Computed values

Crystal & Space group & Method & Remark & Total magnetic moment per atom [μB per atom] \\
\hline
Na3BO3 & P-1 & r2SCAN & - & 0.0 \\
monoclinic Mn-Hg compound MnHg$_{4}$ & C2/m, #12 & r2SCAN & - & 0.0 \\
RbLiAl2Se4 & P31 & HSEsol & - & 0.0 \\
Li6AsF3 & P4/nmm & r2SCAN & - & 0.0 \\
orthorhombic Fr$_{9}$Mn$_{2}$O$_{2}$F$_{9}$ & Cmcm, #63 & r2SCAN+U & the magnetic order is undecided & 0.0 \\
cubic Tl$_{2}$SnCl$_{6}$ (thallium hexachlorostannate) & Fm$\bar{3}$m, #225 & HSEsol & - & 0.0 \\
orthorhombic K$_{2}$AgTaS$_{4}$ (potassium silver tantalum sulfide) & Fddd, #70 & r2SCAN+rVV10 & - & 0.0 \\
Rb2RaSiS4 & I-42m & r2SCAN+rVV10 & - & 0.0 \\